Q: What does r2SCAN+rVV10 give for a (40-1)-oriented monoclinic Bi3S4 surface (No. 12) (terminated by Bi over S)?
A: The vacuum work function is 4.05 eV.

Q: What does r2SCAN+rVV10 give for a (201)-oriented orthorhombic Ag3VSe2S2 surface (No. 35) (terminated by 2 S over V)?
A: The vacuum work function is 5.69 eV.

Q: What does DFT-r2SCAN give for a (011)-oriented orthorhombic Co2As surface (No. 38) (terminated by Co over As)?
A: The vacuum work function is 4.62 eV.

Q: What does DFT-r2SCAN give for a (11-21)-oriented hexagonal Hf3IrCu2Al3 surface (No. 189) (terminated by IrAl over Hf)?
A: The vacuum work function is 4.38 eV.

Q: What does DFT-r2SCAN give for a (100)-oriented tetragonal Zr5BN4 surface (No. 87) (terminated by a half-occupied layer of ZrN over ZrB)?
A: The vacuum work function is 3.05 eV.

Q: What does DFT-r2SCAN give for a (100)-oriented A15 Mo3Ga surface (terminated by Mo over Mo2Ga)?
A: The vacuum work function is 4.10 eV.

Q: What does DFT-r2SCAN give for a (001)-oriented tetragonal Sr4Mg3Ag surface (No. 123) (terminated by Sr over Mg, Sr and Ag)?
A: The vacuum work function is 2.71 eV.

Q: What does DFT-r2SCAN give for a (111)-oriented cubic BaHg surface (No. 221) (terminated by a half-occupied layer of Hg over Ba)?
A: The vacuum work function is 2.50 eV.

Q: What does DFT-r2SCAN give for a (010)-oriented orthorhombic Cu2AuGa surface (No. 59) (terminated by AuGa over 2 Cu)?
A: The vacuum work function is 4.64 eV.

Task: estimate the DFT-r2SCAN result for a (110)-oriented tetragonal La2YSi2 surface (No. 127) (terminated by 2 Y over La).
Answer: vacuum work function 2.84 eV

Q: What does DFT-r2SCAN give for a (010)-oriented orthorhombic Hf2ZrPtAu2Al3 surface (No. 38) (terminated by a half-occupied layer of Al over Au)?
A: The vacuum work function is 4.55 eV.

Q: What does DFT-r2SCAN give for a (101)-oriented tetragonal YPd5Al2 surface (No. 139) (terminated by Pd over Pd and Al)?
A: The vacuum work function is 4.45 eV.

Q: What does DFT-r2SCAN give for the (111) surface of CeN (Fm-3m) (ending in Ce over N)?
A: The vacuum work function is 3.46 eV.

Q: What does DFT-r2SCAN give for a (10-11)-oriented hexagonal Zr2Ta3Ir surface (No. 194) (terminated by Ta over Zr)?
A: The vacuum work function is 3.44 eV.

Task: estimate the DFT-r2SCAN result for a (001)-oriented orthorhombic Sc3Mg4Al surface (No. 71) (terminated by Mg over Mg).
Answer: vacuum work function 3.83 eV

Task: estimate the DFT-r2SCAN result for a (210)-oriented tetragonal Y5Al3C4 surface (No. 127) (terminated by YC over Al).
Answer: vacuum work function 3.13 eV

Q: What does DFT-r2SCAN give for a (211)-oriented cubic UCo surface (No. 199) (terminated by UCo over UCo and Co)?
A: The vacuum work function is 3.62 eV.

Task: estimate the DFT-r2SCAN result for a (11-20)-oriented hexagonal Y6Ni20P13 surface (No. 174) (terminated by Y (out of YP) over P (out of YP2), Ni, Ni, P, Ni and 2 Ni).
Answer: vacuum work function 3.28 eV

Q: What does r2SCAN+rVV10 give for a (001)-oriented orthorhombic Ba2SbTeSe5 surface (No. 36) (terminated by Se over Te)?
A: The vacuum work function is 5.08 eV.

Task: estimate the DFT-r2SCAN result for a (0001)-oriented hexagonal SrV6O11 surface (No. 194) (terminated by V over 4 O).
Answer: vacuum work function 3.94 eV

Task: estimate the DFT-r2SCAN result for a (111)-oriented cubic ScRh3C surface (No. 221) (terminated by a half-occupied layer of C over ScRh3).
Answer: vacuum work function 4.95 eV

Task: estimate the DFT-r2SCAN result for a (011)-oriented orthorhombic SrLaPt2 surface (No. 38) (terminated by La over Pt).
Answer: vacuum work function 2.19 eV

Task: estimate the DFT-r2SCAN result for the (10-11) surface of Mo3Se4 (R-3) (ending in Se over Se and Mo).
Answer: vacuum work function 5.30 eV

Task: estimate the DFT-r2SCAN result for a (10-10)-oriented hexagonal GdNiZn surface (No. 189) (terminated by Zn over GdNiZn).
Answer: vacuum work function 3.84 eV

Task: estimate the DFT-r2SCAN result for a (110)-oriented tetragonal La3Co2B2N3 surface (No. 139) (terminated by a half-occupied layer of Co over La3B2N3).
Answer: vacuum work function 2.44 eV

Task: estimate the DFT-r2SCAN result for the (110) surface of Zr3Sb (I-4) (ending in Zr over Zr and ZrSb).
Answer: vacuum work function 3.40 eV

Q: What does DFT-r2SCAN give for the (100) surface of YPt2Ge2 (P4/nmm) (ending in YPt2Ge2 over YPt2Ge2)?
A: The vacuum work function is 4.25 eV.

Q: What does r2SCAN+rVV10 give for a (001)-oriented kesterite-type Cu2ZnGeTe4 surface (terminated by a half-occupied layer of Te over CuZn)?
A: The vacuum work function is 4.04 eV.

Task: estimate the DFT-r2SCAN result for a (10-11)-oriented hexagonal Er5Ge3C surface (No. 193) (terminated by a half-occupied layer of C over Er).
Answer: vacuum work function 2.91 eV

Q: What does DFT-r2SCAN give for a (111)-oriented cubic ZrSb surface (No. 198) (terminated by a half-occupied layer of Sb over 3 Zr)?
A: The vacuum work function is 3.80 eV.

Q: What does DFT-r2SCAN give for a (10-10)-oriented trigonal AgTi3S6 surface (No. 163) (terminated by AgTi2S4 over Ti2S4)?
A: The vacuum work function is 5.28 eV.

Task: estimate the DFT-r2SCAN result for a (101)-oriented orthorhombic SrAg surface (No. 62) (terminated by Ag over 3 Sr).
Answer: vacuum work function 2.64 eV